Crystal, Case, Method, Shortest N_ads–Ru_surf bond distance [angstrom]
"aniline adsorbed on Ru(0001), with a quarter layer of O in hcp hollows (2×2)", molecularly adsorbed at 0.99 per nm², vdW-DF2, 2.36